Computed values

trigonal boron antimonide in P3m1, No. 156 was studied in rev-vdW-DF2 (remark: without LO-TO splitting), where its highest optical phonon frequency at Γ equals 562 cm-1.
Within DFT (PBEsol), trigonal ZnNiGe2 in P-3m1, No. 164 (keeping the NiZnSn2 lattice) (remark: without LO-TO splitting) is found to have a highest optical phonon frequency at Γ of 212 cm-1.